DFT (r2SCAN) predicts that Mg2NiPdAs2 [Ibam, No. 72] has a R(450 nm) of 36 %, a R(550 nm) of 31 %, a R(633 nm) of 21 % and a R(650 nm) of 19 %.

DFT (r2SCAN) predicts that WIr8 [I4/mmm] has a R(450 nm) of 70 %, a R(550 nm) of 71 %, a R(633 nm) of 69 % and a R(650 nm) of 69 %.

DFT (r2SCAN) predicts that Ag4Au3 [Immm, No. 71] has a R(450 nm) of 40 %, a R(550 nm) of 90 %, a R(633 nm) of 93 % and a R(650 nm) of 94 %.

DFT (r2SCAN) gives Ca3HfZr2As6 [C2/m] a R(450 nm) of 27 %, a R(550 nm) of 41 %, a R(633 nm) of 47 % and a R(650 nm) of 47 %.

DFT (r2SCAN) predicts that BaMg2Ga [P4/nmm, No. 129] has a R(450 nm) of 58 %, a R(550 nm) of 63 %, a R(633 nm) of 61 % and a R(650 nm) of 61 %.

DFT (r2SCAN) predicts that Ba2PdAg [Fm-3m, No. 225] has a R(450 nm) of 51 %, a R(550 nm) of 48 %, a R(633 nm) of 47 % and a R(650 nm) of 47 %.

DFT (r2SCAN) gives YPt2Cu3 [Imm2, No. 44] a R(450 nm) of 55 %, a R(550 nm) of 59 %, a R(633 nm) of 59 % and a R(650 nm) of 58 %.

DFT (r2SCAN) gives HfPdAs [I4/mmm, No. 139] a R(450 nm) of 49 %, a R(550 nm) of 51 %, a R(633 nm) of 47 % and a R(650 nm) of 46 %.

DFT (r2SCAN) gives AgMnOSe [P4/nmm, No. 129] a R(450 nm) of 23 %, a R(550 nm) of 16 %, a R(633 nm) of 9 % and a R(650 nm) of 11 %.

DFT (r2SCAN) gives NbVMo4 [P4/mmm, No. 123] a R(450 nm) of 58 %, a R(550 nm) of 59 %, a R(633 nm) of 58 % and a R(650 nm) of 58 %.

DFT (r2SCAN) gives IrPt4Zn5 [P4/mmm, No. 123] a R(450 nm) of 51 %, a R(550 nm) of 57 %, a R(633 nm) of 62 % and a R(650 nm) of 63 %.

DFT (r2SCAN) gives Ti3VCo2 [P4/mmm, No. 123] a R(450 nm) of 53 %, a R(550 nm) of 52 %, a R(633 nm) of 52 % and a R(650 nm) of 53 %.